compound, symmetry, system, functional, remark, surface energy γ [J m-2]
Ti2VSi2(100) surface, "P4/mbm, No. 127", 9.6 Å film, vdW-DF2, doubtful: it includes the strain energy of another functional's geometry, 2.12
Rh3Si, I4/mcm, "(101) surface, 6.5 Å film", r2SCAN, -, 2.08